{"formula": "hydroxylated (-111) surface of monoclinic HfO2 with 2.3 terminal OH/nm² and 2.3 bridging OH/nm²", "case": "band of the O-H stretch of hydrogen-bonded OH bonded to two Hf (the higher in wavenumber of 2 such; one mode per cell) at the reacting site after the step O-H* + O-Hf(OH)3* → (O)2Hf(OH)2* + H2O (earlier: HfCl4 binds at O-H and loses Cl as HCl, then H2O replaces the grafted group's Cl with OH, releasing HCl (three times)), 1.3 nm² cell", "xc": "PBEsol", "remark": "the product may have lower forms", "mean bond distance of the stretching bonds [Å]": 0.997}
{"formula": "non-defective Si-O bond near the SiO2-on-Si0.5Ge0.5(001) interface (Si0.5Ge0.5 strained to Si)", "case": "0.6 Å into the Si0.5Ge0.5 from interface 1, total charge 0, reaction: Si-O + H2O → Si-OH + H-O", "xc": "RPBE + transition-state theory with a kT/h prefactor", "remark": "one path at one site in one model; not checked against measurements", "order of magnitude, log10(k/s⁻¹), of the forward rate with zero-point vibrational energy correction at 125 °C": -4.2, "order of magnitude, log10(k/s⁻¹), of the forward rate with zero-point vibrational energy correction at 400 °C": 3.0, "common logarithm of the zero-point-corrected back-reaction rate in s⁻¹ at 125 °C": 8.3, "common logarithm of the zero-point-corrected back-reaction rate in s⁻¹ at 400 °C": 10.4}